Calculated properties

Task: estimate the RPBE on rescaled rev-vdW-DF2 geometries result for TiN(100) with one N at 4.3 Å depth replaced by In (remark: the same calculation in rev-vdW-DF2 missed its lab check on pure metals; run without spin, though it may be magnetic).
Answer: substitution energy of In for N, In from gaseous InH3 minus 3/2 H2, N returned to gaseous NH3 minus 3/2 H2 8.28 eV

Q: What does r²SCAN give for substitutional Li on the W site in amorphous W39Si23N38 (averaged over the different sites) (remark: not checked against measurements; a learned potential made the glass)?
A: The E_sub with μ_Li and μ_W set to the bulk elements is -0.65 eV.

Q: What does BEEF-vdW on rescaled rev-vdW-DF2 geometries give for Sc in place of one Mo atom 0.6 Å below the Si-terminated Mo3Si(110) surface (remark: the same calculation in rev-vdW-DF2 missed its lab check on pure metals)?
A: The substitution energy of Sc for Mo relative to bulk Sc and bulk Mo is -1.27 eV and the energy of the impurity at this site relative to the same kind of site 4.1 Å deep (negative means more stable here) is -1.26 eV.

Q: What does r2SCAN+rVV10 on rescaled rev-vdW-DF2 geometries give for H_Co in CoSi2(110) (Co/Si-terminated, site depth 3.8 Å) (H at the vacancy edge, cost of creating the vacancy included) (remark: the same calculation in rev-vdW-DF2 missed its lab check on pure metals)?
A: The E_subst(H_Co) relative to ½ H2(g) and ferromagnetic Co(s) is 2.39 eV.

Q: What does BEEF-vdW on rescaled rev-vdW-DF2 geometries give for substitutional Nb at a site 4.3 Å below the Rh(111) surface (remark: the same calculation in rev-vdW-DF2 missed its lab check on pure metals)?
A: The substitution energy of Nb for Rh relative to bulk Nb and bulk Rh is -1.86 eV.

Task: estimate the RPBE on rescaled rev-vdW-DF2 geometries result for a single H_Si defect in the first atomic layer of Ni/Si-terminated NiSi(010) (b < a < c setting, H off-centre in the vacancy, vacancy formation included) (remark: the same calculation in rev-vdW-DF2 missed its lab check on pure metals).
Answer: E_sub(H_Si), references ½ H2 gas and solid Si 0.52 eV and energy of the impurity at this site relative to the same kind of site 5.0 Å deep (negative means more stable here) -1.02 eV

Task: estimate the rev-vdW-DF2 result for Ti_Si in TiSi(210) (Si/Ti termination, site depth 5.0 Å) (a > c > b) (remark: this method missed its lab check on pure metals).
Answer: substitution energy of Ti for Si relative to bulk Ti and bulk Si 2.63 eV

Task: estimate the rev-vdW-DF2 result for ferromagnetic Ni(111) with one Ni atom at a depth of 2.0 Å replaced by B (remark: this method missed its lab check on pure metals).
Answer: ΔE for host + BH3(g) → host with B replacing one Ni + 3/2 H2(g) + Ni(s, ferromagnetic) -0.53 eV and energy of the impurity at this site relative to the same kind of site 4.0 Å deep (negative means more stable here) -0.14 eV

Task: estimate the BEEF-vdW on rescaled rev-vdW-DF2 geometries result for Ga_Si in Ti5Si3(0001) (Si/Ti-terminated, site depth 5.1 Å) (remark: the same calculation in rev-vdW-DF2 missed its lab check on pure metals).
Answer: ΔE for host + GaH3(g) → host with Ga in place of one Si + 3/2 H2(g) + Si(s) -0.42 eV

Task: estimate the BEEF-vdW on rescaled rev-vdW-DF2 geometries result for substitutional Zr at a site 2.3 Å below the Ru(10-11) surface (remark: the same calculation in rev-vdW-DF2 missed its lab check on pure metals).
Answer: substitution energy of Zr for Ru relative to bulk Zr and bulk Ru -0.73 eV and energy of the impurity at this site relative to the same kind of site 4.4 Å deep (negative means more stable here) -0.23 eV

Q: What does RPBE on r2SCAN geometries give for substitutional B on the Ta site in amorphous Ta50C25N25 (averaged over the different sites) (remark: not checked against measurements; a learned potential made the glass)?
A: The E_sub with μ_B and μ_Ta set to the bulk elements is 1.89 eV.

Task: estimate the RPBE on rescaled rev-vdW-DF2 geometries result for silver replacing one titanium atom 4.2 Å below the silicon-terminated (021) face of C49-TiSi2 (a<c<b cell choice) (remark: the same calculation in rev-vdW-DF2 missed its lab check on pure metals; the real surface would probably be partly covered by its own adatoms).
Answer: substitution energy of Ag for Ti relative to bulk Ag and bulk Ti 4.25 eV and energy of the impurity at this site relative to the same kind of site 4.5 Å deep (negative means more stable here) 0.17 eV

Q: What does BEEF-vdW on rescaled rev-vdW-DF2 geometries give for Ag substituting for one Mo atom at a depth of 4.6 Å in Si-terminated hexagonal MoSi2(10-11) (remark: the same calculation in rev-vdW-DF2 missed its lab check on pure metals)?
A: The substitution energy of Ag for Mo relative to bulk Ag and bulk Mo is 3.65 eV.

Task: estimate the r²SCAN result for substitutional Zr on the Mo site in amorphous MoN (averaged over the different sites) (remark: not checked against measurements; a learned potential made the glass; the glass settled further at some sites).
Answer: E_sub with μ_Zr and μ_Mo set to the bulk elements -1.98 eV

Q: What does BEEF-vdW on rescaled rev-vdW-DF2 geometries give for substitutional Ag at a site 4.6 Å below the Mo(100) surface (remark: the same calculation in rev-vdW-DF2 missed its lab check on pure metals)?
A: The substitution energy of Ag for Mo relative to bulk Ag and bulk Mo is 2.17 eV.

Task: estimate the RPBE on rescaled rev-vdW-DF2 geometries result for Pt substituting for one Al atom in the outermost atomic layer of Al-terminated NiAl(100) (remark: the same calculation in rev-vdW-DF2 missed its lab check on pure metals; the clean slab may be magnetic).
Answer: substitution energy of Pt for Al relative to bulk Pt and bulk Al -0.94 eV